Calculated properties

| Crystal | Symmetry | Case | Functional | Result |
|---|---|---|---|---|
| NF3 | Fd-3 | - | r²SCAN+rVV10 | volumetric mass density 1.83 g cm⁻³; cohesive energy of the solid 2.38 eV/atom |
| AgAl2Si2As5 | P2_1 | temperature: 300, grain: 50 | Boltzmann equation in r²SCAN | BTE-calculated mean phonon thermal conductivity κph at 300 K using the r²SCAN functional 8.45 W/mK; κ_lat along the lowest-conductivity axis (T = 300 K, BTE, r²SCAN) 7.46 W/mK; κL,max/κL,min at 300 K (r2SCAN, BTE) 1.36; average phonon broadening relative to mode frequency at 300 K from the BTE with the r2SCAN functional 0.71 %; fractional contribution of intermode tunnelling to κph at T = 300 K from the phonon Boltzmann equation in r2SCAN 1.71 %; r²SCAN κl,avg at T = 300 K and grain size d = 50 nm 2.4 W/mK |